[r2SCAN molecular dynamics] amorphous HfO2 with 6.7 OH per nm², then modified (OH replaced by Cl: 0.8 per nm²), recoil ejection of HfCl from the surface, kick along the outward normal to the group HfCl as a whole, which has 6 Hf-O bonds to the surface and whose Hf lies 2.19 Å below the highest atom, 1.19 nm² cell at 0 K (remark: not checked against measurements; it probably comes clear as an ion, and the cost of making it neutral is counted; may be off, as the trajectory didn't conserve energy well; a learned potential made the glass): estimated outward kinetic energy of the ejected HfCl(OH)4 after a recoil of 14.72 eV = 0.10 eV